compound	case	theory	remark	trap depth Ec − Et (−/+) [eV]
N on O's site in amorphous InGaZnO4	at an O site originally bonded to Zn at 1.91 Å, In at 2.16 Å, In at 2.16 Å, In at 2.29 Å	HSE06 (relaxed in HSE06)	a learned potential made the glass; not checked against measurements, and a related check on crystals missed; the RPA puts such levels lower in energy; one site in one model	1.19